NbCrLi4O6 (space group C2, monoclinic); hybrid DFT (HSE06); maximum absolute local magnetic moment on Cr (atomic-sphere integration) 2.44 Bohr magnetons